Calculations on Rh4LaGe (space group P-6m2, hexagonal) with r²SCAN yield a formation energy of -0.6 eV/atom.

Calculations on LaHSe (space group P6_3/mmc, hexagonal) with HSEsol yield a formation energy of -1.8 eV/atom.